## TaW2Mo, (010) film, about 11 Å thick (on the ordered crystal's own axes)
r²SCAN results
vacuum work function: 4.75 eV

## RhRuNbSc (F4̄3m), (110) surface, d_slab = 11.2 Å
r²SCAN results
⟨dNN⟩: 2.658 Å
slab thickness between the outermost nuclei: 9.602 Å
minimum atomic pair distance r_min: 2.520 Å

## TaPd (P4/nmm), Y substituting for Pd, 1 in 16
SG4 results
D(E) averaged from about 0.4 eV below to about 0.4 eV above EF: 0.701 states/eV per atom

## ZnFe₄W (F4̄3m), neutral Fe-site vacancy (VFe), 24-atom supercell, elemental reference states
AM05 results
remark: doubtful: it includes the strain energy of another functional's geometry
E_form: 2.49 eV

## AlZn₅Cu₆ (Cmmm)
r²SCAN results
a: 4.104 Å
unit-cell parameter b: 12.32 Å
cell parameter along the c axis: 5.933 Å
density ρ: 8.138 g/cm3
⟨dNN⟩: 2.531 Å
minimum atomic pair distance r_min: 2.529 Å

## LuLiC₂O₆ (R3̄)
HSE results
computed largest gap near EF: 6.570 eV
computed HOMO-LUMO gap: 6.570 eV

## Ti5In2Bi (I4/mmm), (100) surface, 10.4 Å film
r²SCAN results
D(E) averaged from about 0.2 eV below to about 0.2 eV above EF: 0.949 states/eV per atom

## Ir₂CeGe₂ (P4/nmm), (100) surface, d_slab = 4.2 Å
r²SCAN results
remark: doubtful
vacuum work function: 3.68 eV

## Ga2Al5P7 (Imm2), Ni substituting for Ga, 1 in 4
GGA-PBEsol results
remark: doubtful: the moment doesn't fit the electron count, so bands are partly filled on this k-mesh
net spin magnetization integrated over the cell: 0.778 μ_B
largest local magnetic moment (spin contribution): 0.305 μ_B

## α-AgGaO2 (R-3m), Pb substituting for Ag, 1 in 7
mTASK results
net spin magnetization integrated over the cell: 1 μ_B
largest local magnetic moment (spin contribution): 0.217 μ_B

## Ag₃Pd₂Pt (P3̄m1), neutral Pt-on-Ag antisite (PtAg), 36-atom supercell
HSE results
D(E) averaged from about 0.4 eV below to about 0.4 eV above EF: 0.473 states/eV per atom

## InPdTi (P6̄2m)
BEEF-vdW results
D(E) averaged from about 0.4 eV below to about 0.4 eV above EF: 0.856 states/eV per atom

## TiMo2Al8 (Cm), Cr substituting for Mo (next to 12 Al), 1 in 10
GGA-PBEsol results
D(E) averaged from about 0.4 eV below to about 0.4 eV above EF: 0.477 states/eV per atom

## ordered Sn₀.₂₅Ge₀.₇₅ (Imm2)
r²SCAN results
a: 4.164 Å
unit-cell parameter b: 13.73 Å
cell parameter along the c axis: 7.213 Å
density ρ: 5.421 g/cm3
⟨dNN⟩: 2.513 Å
shortest distance between non-H atoms: 2.480 Å

## Ga5N4As (R3m)
r²SCAN results
a: 3.321 Å
cell parameter along the c axis: 41.66 Å

## ScRbTe₂ (P6₃/mmc), neutral Rb-site vacancy (VRb), 32-atom supercell
LDA results
computed largest gap near EF: 0.793 eV
computed HOMO-LUMO gap: 0.000 eV